Calculated properties

Calculations on the reaction O-H* + Ru(EtCp)2 → O-Ru(EtCp)* + EtCpH (Ru(EtCp)2 = bis(ethylcyclopentadienyl)ruthenium) on methylated amorphous SiO<sub>2</sub> as a model for SiOCH, with 2.8 Si–CH<sub>3</sub> nm⁻² and 1.4 OH nm⁻² (at a gas pressure of 10 Pa, in a 1.45 nm² simulation cell) with transition-state theory on r²SCAN+rVV10 (remark: this method missed its lab check on sticking probabilities; a higher saddle may lie on the way; one patch of a glass that a learned potential made; the product can fall back, so it assumes a further step that takes 1 s; the slab may have a lower form) yield a log10 of the site-normalised net rate (s⁻¹) at 150 °C, parallel reactions not considered of -18.6, a log10 of the site-normalised net rate (s⁻¹) at 250 °C, parallel reactions not considered of -14.5, a log10 of the site-normalised net rate (s⁻¹) at 350 °C, parallel reactions not considered of -11.5 and a log10 of the site-normalised net rate (s⁻¹) at 450 °C, parallel reactions not considered of -9.5.
Calculations on (cyclopentadienyl)tris(dimethylamido)hafnium adsorbed on pristine Co(0001) (0.84 nm² surface unit cell) with transition-state theory on rev-vdW-DF2//r²SCAN+rVV10 (remark: this method missed its lab check on desorption; crowded by its periodic images) yield an activation energy for molecular desorption from the Arrhenius equation at 250 °C of 1.46 eV, a log10 of the rate constant for non-dissociative desorption in s⁻¹ at 150 °C of 5.2, a log10 of the rate constant for non-dissociative desorption in s⁻¹ at 250 °C of 8.5, a log10 of the rate constant for non-dissociative desorption in s⁻¹ at 350 °C of 10.8 and a log10 of the rate constant for non-dissociative desorption in s⁻¹ at 450 °C of 12.3.
Calculations on polar orthorhombic (Pca21) HfO2 ((011) film at -3% biaxial strain, lowest unconstrained path found for polarization reversal in 32 formula units) with HSE06 on r²SCAN+rVV10 geometries (remark: not checked against measurements; the path passes a structure below both polar states) yield a ferroelectric switching barrier of 17.9 meV per formula unit.
Calculations on a Ga atom (with a share of the trapped electrons; neighbours O at 1.83, 1.86 and 1.92 Å; nearest metal Ga at 2.40 Å; 1.61 Å from the defect) at an O vacancy holding one H (charge -1; as H on metal; the missing O was bonded to 3 Ga; nearest metals Ga at 1.6 Å, Ga at 1.8 Å, Ga at 2.1 Å, Ga at 3.4 Å and Ga at 3.6 Å) in amorphous In-Ga-Zn oxide (In:Ga:Zn = 1:3:2) with LAK ΔSCF on r²SCAN geometries (remark: not checked against measurements; a learned potential made the glass; metals trap two of the electrons, and in HSE06 such forms are almost never as stable as charge +1; without the cell's charged background, about 0.2 eV higher per unit of positive charge) yield a ΔE<sub>B</sub>(Ga 2p) with respect to the pristine-film Ga average of -1.03 eV.
With r²SCAN+rVV10//rev-vdW-DF2, we obtain for the reaction Ru(PF3)5* → Ru(PF3)4* + PF3* on Ru(0001) precovered with 3.8 N per nm² (1.59 nm² cell) (remark: the same calculation in rev-vdW-DF2 missed its lab check on clean surfaces' barriers; the barrier may be too high, as the path starts above the reactants' lowest state; the clean surface's cell may differ in width; the clean surface's value is doubtful; further bonds break past the saddle) a difference in gas-referenced transition-state energy between the covered and clean surfaces (covered − clean) of 0.66 eV.
With DD-PBE0, we obtain for an O vacancy holding one H in amorphous In-Ga oxide (In:Ga = 2:1) (Fermi level at the conduction band minimum, against ½O2 and ½H2) (remark: a learned potential made the glass; not checked against measurements) a site-to-site variation (standard deviation) of ΔH<sub>f</sub> for the defect with charge +1 of 0.36 eV.
With r2SCAN, we obtain for cubic zinc-blende GaN with 41.7% of the cations substituted by In (zero external stress, random alloy modelled by one Ga<sub>28</sub>In<sub>20</sub>N<sub>48</sub> SQS) (remark: not checked against measurements) a cell length a of 4.704 Å.
Calculations on a dangling bond of Si3≡Si• type near the Si(001)/Al<sub>2</sub>O<sub>3</sub> interface (0.9 Å into the Si from interface 1, the upper (001) face of Si against Al2O3, total charge 0, reaction: Si• + H2O → Si-OH + H) with r²SCAN+rVV10 (remark: one path at one site in one model; the bonds that change differ from those named; the released atom ends up bonded, not free; not checked against measurements) yield a reverse activation energy of 1.96 eV.
With r²SCAN+rVV10, we obtain for an antiparallel bilayer of ZrS2 on H-MoTe2 with its upper layer shifted 5/12 of the cell's long diagonal from AbA AcB stacking (sites lettered from the bottom, anions in capitals, strained to a common lattice, AbA BaC is at 1/3) (remark: not checked against measurements; rough, as the gap is nearly or fully closed) a relative stacking energy (AbA BaC set to zero) of 5.72 meV per unit cell, a van der Waals gap (distance between facing atomic planes) of 3.361 Å and an electrostatic potential of the top vacuum region relative to the bottom one of -271.8 mV.
With r²SCAN-D4//ωB97X-D3(BJ), we obtain for gaseous Sn(allyl)Me3 (name: (allyl)trimethyltin) (remark: not checked against measurements) a first vertical ionization energy of 8.10 eV and an adiabatic ionisation energy of 7.34 eV.
With HSE06 on r²SCAN geometries, we obtain for an In atom (neighbours O at 2.09, 2.11, 2.13, 2.15 and 2.25 Å; nearest metal Ga at 2.97 Å; 2.03 Å from the defect) at an O vacancy (charge +1; the missing O was bonded to 2 In and 1 Ga; nearest metals Ga at 1.8 Å, In at 2.0 Å, In at 2.5 Å, Ga at 3.5 Å and In at 3.5 Å) in amorphous InGaZnO4 (cooled at 270 K/ps) (remark: a learned potential made the glass; this form is never the stable one in HSE06) a l = 0 component of the spin population in the atom's PAW augmentation sphere of 0.015 electrons, an atomic p spin population (PAW sphere) of 0.018 electrons and a d-orbital spin population in the atom's PAW sphere of 0.007 electrons.
With HISS, we obtain for interstitial O in amorphous In-Ga-Zn-O with an In:Ga:Zn atomic ratio of 2:1:2 (site with a peroxide configuration at q = 0, O–Ga and O–In bonds of 2.05 and 2.24 Å on one O and 1.91 and 2.21 Å on the other, respectively) (remark: a learned potential made the glass; not checked against measurements, and a related check on crystals missed; a single hole may be bound too weakly; one site in one model) a charge-state transition level (0/-) under the CBM of 0.87 eV, a charge-state transition level (-/2-) under the CBM of 1.49 eV, a charge-state transition level (0/-) referenced to the VBM of 2.46 eV and a charge-state transition level (-/2-) referenced to the VBM of 1.83 eV.
Calculations on randomly placed interstitial N atoms in TiSi2 in Fddd (2.9 per 100 lattice sites) with LDA on PBEsol geometries yield a density of states at the Fermi level of 0.35 states/(eV atom).
Calculations on the homogeneous gas-phase silylation step VOCl<sub>3</sub> + SiH<sub>4</sub> → VO(SiH<sub>3</sub>)Cl<sub>2</sub> + HCl with ωB97X-D3(BJ) yield a r_H–Cl (new bond in product 2) of 1.28 Å and a Mayer bond order of the new H-Cl bond in the second product of 0.99.
With PBEsol, we obtain for AlRu in Pm-3m, no. 221 (fully relaxed (112)[-1-11] shear deformation) (remark: past the first instability in r2SCAN) a shear stress (true) at 22.2% applied shear strain of 16.2 GPa, a shear stress (true) at 24.5% applied shear strain of 15.6 GPa and a shear stress (true) at 28% applied shear strain of 13.6 GPa.
Calculations on MoSi<sub>2</sub>(112) (tetragonal, Si termination) with Hf on one top-plane Si site with RPBE on rescaled rev-vdW-DF2 geometries (remark: the same calculation in rev-vdW-DF2 missed its lab check on pure metals) yield a substitution energy E<sub>sub</sub> (Hf on the Si site, elemental solid reference states) of -0.04 eV and an E<sub>seg</sub> (vs. equivalent site 4.4 Å deep, negative when this site is preferred) of -1.21 eV.
Calculations on the surface reaction CH<sub>3</sub>O_ads → CH<sub>3</sub>_ads + O_ads on single-crystal Rh(211) with optB88-vdW//rev-vdW-DF2 (remark: the same calculation in rev-vdW-DF2 missed its lab check) yield an E<sub>TS</sub> − E<sub>IS</sub>, with the adsorbed reactant as initial state of 1.48 eV.
Calculations on the reaction [C6H3N3]H* + RuO4 → [C6H3N3]ORuO2(OH)* at a full inhibitor layer of benzotriazole (bound by benzotriazole + NH2* → C6H4N3* + NH3; 3.4 per nm²) on amorphous Si3N4 with 4.3 NH2 and 4.3 NH per nm² (1.16 nm² cell, gas at 10 Pa) with transition-state theory on rev-vdW-DF2//r²SCAN+rVV10 (remark: not checked against measurements; its edge-sharing tetrahedra may be unusually reactive; one patch of a glass that a learned potential made; the slab has a lower form; with estimated vibrations) yield a log10 of the site-normalised net rate (s⁻¹) at 150 °C, parallel reactions not considered of -4.6, a log10 of the site-normalised net rate (s⁻¹) at 250 °C, parallel reactions not considered of -3.7 and a log10 of the site-normalised net rate (s⁻¹) at 350 °C, parallel reactions not considered of -3.5.
With HSE06, we obtain for the F-H pair (F<sub>i</sub>–H<sub>i</sub>) in monoclinic ZrO<sub>2</sub> in P2<sub>1</sub>/c, no. 14 (charge +1, spin 1/2, about C1 symmetry, nucleus: Zr with 7 O at 2.07 to 2.24 Å, 2.19 Å from the atom with the most spin) (remark: the isotropic part is numerically unsure by about 3 MHz; the isotropic part lacks core polarization) a ⁹¹Zr Fermi contact term A<sub>iso</sub> of 10.4 MHz.
Calculations on the reaction 31/4 RhSi(s) + Rh(Me-amd)(CO)2(g) → 7/4 Rh5Si3(s) + 1/2 Si3N4(s) + SiO2(s) + 15/4 C(s) + 9/4 CH4(g) (Me-amd: N,N'-dimethylacetamidinate) with r²SCAN+rVV10//rev-vdW-DF2 (remark: this method missed its lab check, putting depositions too far uphill) yield an electronic energy of reaction of -10.65 eV, a ΔG<sub>rxn</sub> (200 °C, each gas at 1 bar) of -10.82 eV, a ΔG<sub>rxn</sub> (300 °C, each gas at 1 bar) of -10.84 eV and a ΔG<sub>rxn</sub> (400 °C, each gas at 1 bar) of -10.84 eV.
Calculations on the dissociation of adsorbed CH<sub>3</sub> to adsorbed CH<sub>2</sub> and H on Sc/Si-terminated ScSi(010) (unit cell with c < a < b) with harmonic transition-state theory on r²SCAN+rVV10//rev-vdW-DF2 (remark: the same calculation in rev-vdW-DF2 missed its lab check on barriers; the program warned about an electronic state) yield a base-10 logarithm of the forward reaction rate constant in s⁻¹ at 200 °C of -4.1, a base-10 logarithm of the forward reaction rate constant in s⁻¹ at 300 °C of -1.2, a base-10 logarithm of the forward reaction rate constant in s⁻¹ at 400 °C of 0.9 and a log10 of the reverse rate constant in s⁻¹ at 300 °C, per site at unit coverages of 3.7.
With r²SCAN + T-matrix and Boltzmann transport, we obtain for an In atom occupying a C lattice site (In<sub>C</sub>) in 3C-SiC (charge state +2, 3 unpaired electrons, free-carrier scattering neglected, defect concentration 1 × 10²⁰ cm⁻³) (remark: this method missed its lab check on dopants that give free carriers; leaves out scattering by the defect's spin or reorientation) a mean rate of pure mass-difference scattering of phonons by defects at 2 THz of 1.1 ns⁻¹, a mean rate of pure mass-difference scattering of phonons by defects at 3 THz of 9.2 ns⁻¹, a mean rate of pure mass-difference scattering of phonons by defects at 4 THz of 68 ns⁻¹, a mean rate of pure mass-difference scattering of phonons by defects at 6 THz of 320 ns⁻¹, a mean rate of pure mass-difference scattering of phonons by defects at 8 THz of 84 ns⁻¹ and a mean rate of pure mass-difference scattering of phonons by defects at 12 THz of 73 ns⁻¹.
With LDA, we obtain for perovskite SrZrO3 ((001) film at +2% biaxial strain, space group Pnma, pseudocubic axes a ≤ b) (remark: not checked against measurements) an a-axis length of 4.136 Å, a unit-cell dimension b of 4.136 Å, a lattice constant c of 3.999 Å, a volume per formula unit of 68.41 Å³ and a mean metal–anion–metal bridging angle between octahedra of 154.9 deg.
Calculations on a Zn atom (neighbours O at 1.79, 1.92 and 1.98 Å; nearest metal Zn at 2.58 Å; 2.53 Å from the defect) at an O vacancy (charge +2; the missing O was bonded to 4 Zn; nearest metals Zn at 2.4 Å, Zn at 2.5 Å, Zn at 2.5 Å, Zn at 2.6 Å and Zn at 2.8 Å) in amorphous oxide of In and Zn in the atomic ratio 1:3 with LAK on r²SCAN geometries (remark: such values missed their lab check; a learned potential made the glass) yield a ⁶⁷Zn quadrupolar coupling constant C_Q of 50.7 MHz and an EFG tensor asymmetry of 0.72.
With ωB97M-V//ωB97X-D3(BJ), we obtain for the gas-phase dissociative ionization e⁻ + RhCp(CO)(NMe3) → RhCp(NMe3) + CO⁺ + 2 e⁻ (remark: not checked against measurements) a reaction threshold energy from thermochemistry at 0 K of 16.23 eV.
Calculations on the reaction [Zn(HO<sub>2</sub>)(H<sub>2</sub>O)<sub>5</sub>]⁺ + HO<sub>2</sub>⁻ ⇌ [Zn(HO<sub>2</sub>)<sub>2</sub>(H<sub>2</sub>O)<sub>3</sub>] + 2 H<sub>2</sub>O in aqueous solution (ligand, in any protonation state: peroxide) with DLPNO-CCSD(T)/CBS//B3LYP-D4 plus ωB97M-V/SMD solvation with no outer waters (remark: the same calculation in ωB97M-V/SMD missed its lab check; the method's mean absolute error on like measurements is 9.5 log units) yield a log10 of the stability constant at 25 °C of 11.5.
Calculations on an interstitial K atom (K<sub>i</sub>) in α-SnO in P4/nmm, no. 129 with HSE06 yield a nearest-neighbour K–O distance, charge state +1 of 2.55 Å.
With DD-RSH-CAM, we obtain for interstitial Mn in alpha-Al2O3 in R-3c (remark: a lower state may be missing; less sure for a partly filled d or f shell; a charge may not be stable; an unsure finite-size correction; the carriers may be the host's own; the host's gap may be too wide; this method missed its lab check) a charge-state transition level (5+/4+) referenced to the VBM of 0.21 eV and a charge-state transition level (5+/4+) under the CBM of 9.77 eV.
With r²SCAN+rVV10, we obtain for a Cl atom (in Cl2HSi; bonded to Si; one of 2 alike) of reacted SiHCl3 (split into Cl2HSi (on Si) and Cl (on Si)) on bare Si(100), with buckled dimers (p(2×2)) (coverage 0.85 per nm²) (remark: other products may be lower) a d(Cl–Si) of 2.06 Å and a height relative to the topmost heavy atom of the surface before adsorption of 2.4 Å.
With PBEsol, we obtain for the Ni adatom on Al/Ni-terminated CsCl-type NiAl(110) (ideal cut) (remark: not checked against measurements) an effective formation energy, measured from the perfectly stoichiometric bulk crystal at 300 °C of 1.53 eV.
With ωB97M-V/SMD//B3LYP-D4, we obtain for the third transition state in the aqueous cleavage of the Si-N bond of Si(OH)3-N(SiH3)2 (a cluster model of silicon nitride) by HF with acetic acid (3 further explicit waters, etchant at 1 mol/L, its parts already together, associative path; at this point: Si-N breaks) a Wiberg bond order (WBO) of the silicon–nitrogen bond to the leaving group of 0.20, a net atomic charge of the silicon centre from intrinsic atomic orbitals of 1.94 e and an IAO charge on the leaving N of -1.14 e.
Calculations on Co(PF<sub>3</sub>)<sub>4</sub>* dissociation into Co(PF<sub>3</sub>)<sub>3</sub>* and PF<sub>3</sub>* on the Al/Co-terminated CoAl(110) surface with r²SCAN+rVV10//rev-vdW-DF2 (remark: this method puts whole depositions too far uphill; the slab's lower magnetic state isn't used) yield a ΔE<sub>rxn</sub> (species adsorbed separately) of -1.43 eV.